Task: estimate the DFT-PBEsol result for the band of the Si-O stretch of O bonded to Hf and Si (mixed with the Hf-O stretch of O bonded to Hf and Si; one mode per cell) at the reacting site after the step O-SiMe3* + HfCl4 → O-HfCl3* + SiMe3Cl (earlier: SiMe3(NMe2) binds at O-H and loses NMe2 as HNMe2) on alpha-cristobalite SiO2 (101) surface carrying 4.9 × 10¹⁴ single silanols/cm² (in-plane cell area of 1.6 nm²) (remark: the product may have lower forms).
Answer: average length of the stretching bonds 1.629 Å